{"compound": "gaseous TaF3Cl2", "system": "name: dichlorotrifluorotantalum", "method": "binary-encounter-Bethe (BEB) theory on G0W0 levels//ωB97X-D3(BJ)", "remark": "not checked against measurements", "peak total electron-impact ionization cross section [Å²]": 13.3, "electron energy at the peak of the ionization cross section [eV]": 90}
{"compound": "surface reaction SiICH3* → CH3* + SiI* on C54 TiSi2(131) (Si/Ti termination, a < b < c setting)", "method": "r²SCAN+rVV10//rev-vdW-DF2", "remark": "not checked against measurements", "reaction energy (each species adsorbed separately) [eV]": -0.40}
{"compound": "β-Si3N4 (0001) surface with NH2 and NH densities of 6.0 and 6.0 nm⁻², respectively", "system": "reaction N-AlMe(OiPr)* + NH3 → N-Al(NH2)(OiPr)* + CH4 (co-reactant's ligand exchange; following N-H* + AlMe2(OiPr) → N-AlMe(OiPr)* + CH4; the grafted Al is bonded to one N and two NH2 of the surface), 1.50 nm² supercell", "method": "rev-vdW-DF2//r²SCAN+rVV10", "remark": "r2SCAN+rVV10 missed its lab check on barriers; a lower path may exist", "reverse barrier (largest rise from a minimum to a saddle) [eV]": 1.89}
{"compound": "monoclinic hafnia", "space_group": "P2_1/c", "system": "Lu-Sn pair (Lu_{Hf}–Sn_{Hf}), charge 0, spin 1/2, about C1 symmetry, nucleus: Lu with 7 O at 2.13 to 2.39 Å, part of the defect, 4.5 Å from the atom with the most spin", "method": "DD-PBE0 on HSE06 geometries", "net spin on the atom (in its Voronoi cell) [electrons]": 0.010}